vanadium at the Σ3 (111)[1-10] symmetric tilt grain boundary in fcc copper, Cu substitutional site, 2.1 Å off the boundary plane, 1 solute/0.66 nm² by r²SCAN (remark: this method missed its lab check) => E_seg relative to a substitutional site in bulk Cu (negative if bound) 0.02 eV